{"compound": "MnSi2", "system": "(001) film, about 15 Å thick", "method": "WC", "calculated energy band gap [eV]": 0.00}
{"compound": "Nb6WIr", "space_group": "Amm2", "method": "DFT-HSE06", "electronic density of states near the Fermi level (within about 0.4 eV) [states/eV per atom]": 0.538, "G_H [GPa]": 72.29, "E_Hill [GPa]": 196.1, "Poisson's ratio ν_H in the Hill approximation": 0.356}
{"compound": "cubic MgLaAgIn", "space_group": "F4̄3m", "system": "Pb on the In site, 1 of 8 replaced", "method": "DFT-PBEsol", "electronic density of states near the Fermi level (within about 0.4 eV) [states/eV per atom]": 0.423}
{"compound": "monoclinic Cu₈Al₃ (100)", "space_group": "C2/m", "system": "4.0-Å-thick slab", "method": "DFT-PBEsol", "remark": "doubtful", "electronic density of states near the Fermi level (within about 0.2 eV) [states/eV per atom]": 0.425}